Calculated properties

bare Cu(111) surface, ordered monolayer of the carboxylic acid C7H6O2 (R-COOH → RCOO* + ½ H2, R = phenyl), 2-molecule cell, 5.21 molecules/nm²
functional: optB88-vdW on rev-vdW-DF2 geometries
remark: not checked against measurements
reaction energy per molecule (from the uncoated surface and the gas, negative if favourable): -1.09 eV